crystal & case & theory & remark & initial-state O 1s core-level binding energy shift relative to the O average in the defect-free film [eV] & initial-state O 1s core-level binding energy shift relative to the same atom in the defect-free structure [eV] \\
\hline
amorphous InGaZnO$_4$ (a-InGaZnO$_4$) & O atom (bonded to 1 In and 3 Zn; 3.44 Å from the defect) at interstitial H (charge +1; as a hydroxyl; nearest metals Zn at 2.2 Å, Zn at 2.4 Å, In at 2.5 Å, Ga at 2.7 Å and Ga at 2.8 Å) & r²SCAN & not checked against measurements; a learned potential made the glass; without the cell's charged background, about 0.2 eV higher per unit of positive charge; with the core hole its sign may differ & -0.09 & -0.03 \\